| Compound | Symmetry | System | Method | Volume [Å³/atom] |
|---|---|---|---|---|
| titanium nitride fluoride (TiNF) | P21/c | NM calculation | r2SCAN | 12 |
| Mn7C | C2/m | - | r2SCAN | 13 |
| Cu2PSe4F | C2/m | - | r2SCAN+rVV10 | 22 |
| YRuVO6 | Cccm | - | r2SCAN | 12 |
| Nb2PdSn2 | Pbcm | - | PBEsol | 19 |
| La2VTe5 | P1 | - | r2SCAN+rVV10 | 30 |
| Ti4Ta7Mn | P4/mmm | - | r2SCAN | 17 |
| VSeF2 | Pmmn | - | r2SCAN+U+rVV10 | 18 |